DFT results

PBE predicts that rhombohedral FeF3 (+3.38% shear strain between [11-20] and [1-100]) has a calculated E_g of 1.60 eV.